First-principles data

Crystal  Space group  Method  Minimum optical phonon frequency ω_min at the Γ point (imaginary modes negative) [cm^-1]  Phonon resistivity ρph perpendicular to c at T = 300 K [micro-ohm cm]  Phonon-limited electrical resistivity ρc at 300 K [micro-ohm cm]  EPC constant λ  Electronic mean free path at T = 300 K [nm]
ZrPd2P2  P-3m1  DFT-PBEsol  127.2  22.83  18.53  0.567  4.493